When an interstitial titanium atom (Ti(i)) in 4H-silicon carbide (4H polytype, charge +3, spin 1/2, about Cs symmetry, nucleus: Si with 4 C at 1.77 to 2.04 Å and 1 Ti at 2.31 Å, 2.31 Å from the atom with the most spin, mean of 2 alike) is calculated with hybrid DFT (HSE06) (remark: the isotropic part lacks core polarization), the ²⁹Si isotropic hyperfine coupling constant is 9.96 MHz and the ²⁹Si anisotropic hyperfine parameter b (with A∥ = a + 2b) is -1.22 MHz.
When a Si dangling bond (backed by two Si and one Ge, a centre of the Pb family) near the interface of SiO2 on Si0.75Ge0.25(001) strained to Si (0.9 Å into the Si0.75Ge0.25 from interface 1) is calculated with hybrid DFT (HSE06) (remark: one site in one model; one charge is only metastable; this method failed its lab check on Si and SiC), the defect transition level above the valence band of Si0.75Ge0.25 for charge +1 → 0, without lattice relaxation after the transition is 0.09 eV, the reorganisation energy released in charge state 0 after vertical charge transition from +1 is 0.30 eV and the 1D configuration coordinate offset ΔQ, charge states +1/0 is 2.5 amu^½ Å.
We ran r²SCAN+rVV10 on single Sr atom on free-standing ML h-BN with an B-rich 5-7 tilt grain boundary (B-B bonds, misorientation 21.8°) (adsorbed from above, 96-atom sheet supercell) (remark: the cell has a second, opposite boundary) and found that its HOMO level, with the atom-side vacuum level as zero is -3.05 eV and its LUMO level, with the atom-side vacuum level as zero is -2.10 eV.
When N_O near the interface of an a-SiO2 layer on a-InGaZnO4 (model #2) (1.5 Å into the a-InGaZnO4 from interface 1) is calculated with HISS (remark: one site in one model; shallow levels aren't counted), the stable charge state q at EF = EV (amorphous InGaZnO4) is 3 e and the charge state of lowest formation energy at the conduction band minimum of amorphous InGaZnO4 is 0.00 e.
We ran rev-vdW-DF2//r²SCAN+rVV10 on the etch step (*Si)SiF3 → *SiF + SiF2(g) (SiF2 leaving; once the site has reacted with 2 F2) on Si(111), with one F on each top Si atom (1.15 nm² cell) (remark: r2SCAN+rVV10 missed its lab check on barriers; an adsorbed atom starts beneath the surface; the saddle may be that of another motion) and found that its barrier height is 1.69 eV, its reverse barrier height referenced to the adsorbed products is 0.50 eV and its overall activation barrier including product desorption (maximum energy increase from any state to a subsequent one) is 1.69 eV.
We ran DFT (r2SCAN) on an In atom (bonded to 6 O; 3.98 Å from the defect) at interstitial H (charge -1; as a hydroxyl; nearest metals Zn at 2.5 Å, In at 2.6 Å, In at 2.7 Å, In at 3.4 Å and In at 3.6 Å) in non-crystalline In–Ga–Zn oxide with [In]:[Ga]:[Zn] = 10:1:1 (remark: such values missed their lab check, which had only other elements; a learned potential made the glass; it may ionize in a larger cell; metals trap two of the electrons, and in HSE06 such forms are almost never as stable as charge +1; includes a lasting rearrangement of the glass) and found that its nuclear quadrupole interaction constant C_Q(¹¹⁵In) is -252 MHz and its asymmetry parameter of the nuclear quadrupole interaction is 0.46.
We ran B2GP-PLYP-D3(BJ)//ωB97X-D3(BJ) on the gas-phase dissociative electron attachment e⁻ + SiH2MeCl → SiH2Cl + CH3⁻ (remark: not checked against measurements) and found that its thermochemical threshold Eth(0 K) is 3.85 eV.
We ran ωB97M-V//r²SCAN+rVV10 on the ligand transfer F* + SiCl3(CH3) → Cl* + SiFCl2(CH3), which hands Cl to a top Hf atom (originally bonded to 5 F and 3 O) on fluorinated m-HfO2(-111) with 18.3 F/nm² (in-plane supercell area: 1.31 nm2) (remark: r2SCAN+rVV10 missed its lab check on barriers; the product has a lower form; the starting site has a lower form; the surface is metastable, as it has a lower form) and found that its overall activation barrier including product desorption (maximum energy increase from any state to a subsequent one) is 1.26 eV.
We ran G₀W₀@r²SCAN + r²SCAN relaxation energies on Pb on Si's site in Si2ON2 (Cmc21) (remark: spin-orbit coupling matters here, and is left out; the host's gap may be too narrow; a doubtful quasiparticle; not converged with the cell's size; not checked against measurements) and found that its transition level ε(0/2-) measured from the VBM is 4.12 eV.
When scandium replacing aluminum paired with oxygen replacing nitrogen at the 180-degree domain wall on (10-10) in wurtzite AlN (zigzag inversion domain boundary (IDB*), charge state q = +1, defect at fractional coordinates (0.333, 0.667, 0) and (0.333, 0.667, 0.5) of the non-polar parent cell, one defect per 93 Å² of wall, planar wall motion) is calculated with r²SCAN on r²SCAN+rVV10 geometries (remark: not checked against measurements; uncorrected for its images' field, which can attract the wall), the ΔE‡ of the domain-wall step through the defect, easier direction is 3.026 eV, the energy barrier for the domain wall to step through the defect in the harder direction is 3.547 eV, the overall migration barrier of the domain wall past the defect in the easier direction is 3.376 eV and the overall energy barrier for the domain wall to pass the defect, harder direction is 3.552 eV.
When a vacancy of O at the 180° domain wall on (010) in polar orthorhombic (Pca21) ZrO2 (with the tetragonal pattern reversed and the polar layers in register, which is locally Pbca, charge +2, defect at (0.25, 0.75, 0.25) of the non-polar parent's cell, 3-fold O site, one defect per 54 Å² of wall, wall moving with oxygen crossing the cation plane) is calculated with PBEsol on r²SCAN+rVV10 geometries (remark: not checked against measurements), the intrinsic domain-wall motion barrier (no defect) for the same wall area is 0.650 eV.
When silicon incorporated on the molybdenum sublattice (SiMo) in molybdenite (molybdenum disulfide) (P63/mmc, No. 194) is calculated with hybrid DFT (HSE06), the most positive stable charge is 0.00 e and the lowest value of q among the stable charge states is -2 e.
When gaseous GaMe2Br (name: bromodimethylgallium) is calculated with ωB97X-D3(BJ), the energy of zero-point vibrations is 1.985 eV.
We ran r²SCAN on HSE06 geometries on Ti on Hf's site in HfZrO4 (Pc) (polar orthorhombic phase, Hf and Zr in alternate (001) planes, charge +2, spin 1, about C1 symmetry, nucleus: Ti with 7 O at 1.90 to 2.21 Å, part of the defect, 2.21 Å from the atom with the most spin) (remark: not checked against measurements; a lower, rearranged state exists) and found that its ⁴⁷Ti QCC is 31.4 MHz.
When an isolated pair of neutral He and Tc atoms (lowest electronic state found, head-on collision, by centre-of-mass energy) is calculated with scalar-relativistic CCSD(T) (remark: not checked against measurements), the distance of closest approach at 1000 eV is 0.2654 Å and the distance of closest approach at 3000 eV is 0.1491 Å.
When ZrO2 (polar orthorhombic, No. 29) doped with Y and Nb on 12.5% and 12.5% of the cation sites respectively (σ = 0, one Zr24Y4Nb4O64 SQS supercell, coherent polarization reversal with polar/spacer layer exchange) is calculated with r²SCAN+rVV10 (remark: this method missed its lab check; real films switch at far lower fields), the intrinsic coercive field from the maximum slope of the switching path, forward is 6.2 MV/cm and the theoretical intrinsic coercivity from the steepest slope of the polarization-reversal path, backward is 8.2 MV/cm.
We ran PBE0-D3(BJ) on r²SCAN+rVV10 geometries on the reaction Si-O + HF → Si-F + H-O of one molecule with one Si-O bond in FSG (SiOF) with 7 at.% F (modeled as Si36F8O68) (lowest identified by screening such bonds) (remark: barely checked against measurements; the glass is a bond-switching model; probably about 0.2 eV too low, to judge by coupled cluster on molecules; the attacked bond doesn't fully break) and found that its ETS (vs. free gas + empty glass) is 0.73 eV.
We ran harmonic transition-state theory on r²SCAN+rVV10//rev-vdW-DF2 on the elementary step SiBrCH3* → SiCH3* + Br* on the Si-terminated (210) surface of TiSi (cell with b < c < a) (remark: the same calculation in rev-vdW-DF2 missed its lab check on barriers) and found that its lg(k_fwd/s⁻¹) at 200 °C is 9.9, its lg(k_fwd/s⁻¹) at 300 °C is 10.3, its lg(k_fwd/s⁻¹) at 400 °C is 10.6 and its log10 of the reverse rate constant in s⁻¹ at 300 °C, per site at unit coverages is 12.1.
We ran rev-vdW-DF2 on N2H4 adsorbed on Mo(110) precovered with 1.7 (CH3)3CN per nm² (1.75 nm² cell) and found that its net adsorbate charge (Bader partitioning of the electron density) is 0.02 e, its work-function difference between the surface with and without the adsorbate is -0.47 eV and its maximum harmonic vibrational wavenumber of the adsorbate is 3328 cm^-1.
When the gas-phase dissociation HfO(OH) → Hf(OH) + O is calculated with PBE0-D3(BJ)//ωB97X-D3(BJ) (remark: not checked against measurements), the bond dissociation energy at 0 K is 7.39 eV.
When oxygen incorporated on the arsenic sublattice (OAs) in zinc-blende boron arsenide is calculated with r²SCAN with HSE06 band edges (remark: this method missed its lab check on levels), the ZPL position for hole capture by a center of charge -1 is 1.12 eV, the structural relaxation energy after a defect of charge -1 captures a hole is 0.14 eV, the mean phonon energy ħω for hole capture at q = -1 is 59 meV, the lower bound on the electron–phonon coupling strength (Huang–Rhys S) for hole capture at defect charge -1 is 2.4, the classical energy barrier for hole capture by multiphonon emission at charge -1 is 1.67 eV and the full width at half maximum of the emission band at 300 K for hole capture at charge -1 is 0.24 eV.
We ran DFT (r2SCAN) on a Ga atom (with a share of the trapped electrons; neighbours O at 1.92, 1.95 and 2.20 Å; nearest metal Ga at 2.81 Å; 1.52 Å from the defect) at an O vacancy holding one H (charge -1; as H on metal; the missing O was bonded to 1 In and 3 Ga; nearest metals Ga at 1.5 Å, Ga at 2.1 Å, Ga at 2.1 Å, In at 2.3 Å and In at 3.5 Å) in amorphous In-Ga oxide (In:Ga = 1:5) (remark: not checked against measurements; a learned potential made the glass; metals trap two of the electrons, and in HSE06 such forms are almost never as stable as charge +1; without the cell's charged background, about 0.2 eV higher per unit of positive charge; with the core hole its sign may differ) and found that its ΔEB(Ga 1s, initial state) with respect to the pristine-film Ga average is 0.11 eV and its ΔEB(Ga 1s, initial state) with respect to the same site in the defect-free cell is -0.38 eV.
We ran HSE06 on r²SCAN+rVV10 geometries on multilayer WSe2 (N = 4 layers) in AbA/BcB/CaC/AbA registry (stacking listed bottom to top, anions in uppercase) (remark: not checked against measurements) and found that its layer 1 character of the conduction-band minimum (bottom layer = 1) is 27 %, its layer 2 character of the conduction-band minimum (bottom layer = 1) is 41 %, its layer 3 character of the conduction-band minimum (bottom layer = 1) is 25 % and its layer 4 character of the conduction-band minimum (bottom layer = 1) is 7 %.
We ran r²SCAN+rVV10 on one Ar atom in amorphous SiO2 (densified) (saddle-point configuration at one amorphous cell's Si7O7 ring bottleneck, nearest atom 1.83 Å from the center in the gas-free matrix, minimum penetrant–matrix distance Ar–O 2.43 Å) (remark: the glass is a bond-switching model) and found that its guest harm. vib. freq. (highest, glass fixed) is 310 cm^-1 and its 2nd highest harmonic normal-mode frequency of the gas species with the glass network fixed is 260 cm^-1.